Q: What does HSE06 give for orthorhombic GaPt$_{2}$Ti (space group #59)?
A: The mean density of states in a window of roughly ±0.4 eV centred on E$_{F}$ is 0.393 states/eV per atom.